With r²SCAN+rVV10, we obtain for a gain peak (mostly the Si-O stretch of O bonded to Hf and Si) in the infrared difference spectrum (after less before, reacting groups only, field normal to the surface, 20 cm-1 line width) of the step O-H* + (O)2Hf(NEtMe)2* → (O)3Hf(NEtMe)* + HNEtMe (earlier: Hf(NEtMe)4 binds at O-H and loses NEtMe as HNEtMe, then the grafted group loses NEtMe as HNEtMe to another O-H) on amorphous SiO2 with 4.1 OH per nm² (1.5 nm² cell) (remark: such values missed their lab check in r2SCAN+rVV10; one small patch, and a learned potential made the glass; the product may have lower forms) a harmonic frequency of 1081 1/cm.